Computed values

| crystal | space group | theory | result |
|---|---|---|---|
| C15H10BrClO2S | P-1 | r2SCAN+rVV10 | hole mass (at 6° from a) 8.9 m_e; hole mass (at 7° from the normal to the ac plane) 18 m_e |
| Li2PuTe4Y | P2/m | r2SCAN+rVV10 | formation energy -1.42 eV/atom |
| Cu3GaPt4 | I4/mmm | r²SCAN | mean interband ε2 from 800 to 2500 nm 33 |
| Ru2HfGa | Fm-3m | r²SCAN | colour CIELAB (L*) 76; colour CIELAB (a*) -10; colour CIELAB (b*) 14; colour CIELAB (C*) 17 |